[TASK] Ga vacancy near the interface of SiO2 on the polar faces of GaN, GaN (0001) Ga-face against SiO2, interface 1, 0.6 Å into GaN, site bonded to 3 N + 1 O (remark: one site in one model; shallow levels aren't counted; a nearby site is lower; a lower state of another sort isn't counted; includes a wider rearrangement of the stack): stable defect charge at E_F − E_V = 0, with E_V that of GaN = 3 e, equilibrium charge state with E_F at the conduction band edge of GaN = -3 e
[TASK] a Ga vacancy with added 2 H near the interface of Al2O3 on GaN(0001), 3.4 Å into the GaN from interface 1, the Ga face, (0001), of GaN against Al2O3 (remark: one site in one model; shallow levels aren't counted; includes a wider rearrangement of the stack): stable defect charge at E_F − E_V = 0, with E_V that of GaN = 5 e, equilibrium charge state with E_F at the conduction band edge of GaN = -1 e
[HISS] a Ga dangling bond (backed by three N) with added F near the interface of Si3N4 on GaN(1-100), 0.6 Å into the GaN from interface 1 (remark: one site in one model; shallow levels aren't counted; a lower structure may be missing; the passivant also bonds to other atoms; the carrier is trapped on other atoms nearby): stable defect charge at E_F − E_V = 0, with E_V that of GaN = 2 e, equilibrium charge state with E_F at the conduction band edge of GaN = 0.00 e
[HSE06] O vacancy plus H close to the interface between Al2SiO5 and the (0001) face of GaN, 0.8 Å deep in a-Al2SiO5 on Ga-face GaN (0001), interface 1 (remark: one site in one model; shallow levels aren't counted; the passivant doesn't stay bonded at the defect): stable defect charge at E_F − E_V = 0, with E_V that of GaN = 3 e, equilibrium charge state with E_F at the conduction band edge of GaN = 1 e